Formula	Space group	System	Method	Remark	Result
CsCl-type RuTi	-	-	PBEsol	-	density of states within about 0.2 eV of the Fermi level 0.268 states/eV per atom; mean Fermi velocity 6.645 10⁵ m/s; shear modulus (Hill average) 117.5 GPa; Young's modulus (Hill average) 302.0 GPa; elastic constant C11 450.9 GPa; elastic constant C12 126.5 GPa
rhombohedral Sb	No. 166	-	PBEsol	doubtful: the k-mesh, or the interpolation on it, may be too coarse	density of states within about 0.2 eV of the Fermi level 0.082 states/eV per atom
Al2GaPSb2	No. 156	cell parameters taken from GaAl2PAs2	PBEsol	-	density of states within about 0.2 eV of the Fermi level 0.075 states/eV per atom
GaAuPdSb	No. 156	-	WC	-	density of states within about 0.2 eV of the Fermi level 0.341 states/eV per atom; mean Fermi velocity 8.338 10⁵ m/s